derived from HSE06 and from an estimate of the branch point (r²SCAN) run on pyroxene-type BiGaO3 finished: shifted height of the branch point above the conduction-band bottom = -1.027 eV
derived from HSE06 and from an estimate of the branch point (r²SCAN+rVV10) run on monoclinic BaCaGeS4 (P2_1/m) finished: shifted height of the branch point above the conduction-band bottom = -1.781 eV
derived from HSE06 and from an estimate of the branch point (r²SCAN) run on orthorhombic InAlN2 (Pna2_1) finished: shifted height of the branch point above the conduction-band bottom = -0.315 eV
derived from HSE06 and from an estimate of the branch point (r²SCAN+rVV10) run on monoclinic RaGeS3 (P2_1/c) finished: shifted height of the branch point above the conduction-band bottom = -1.544 eV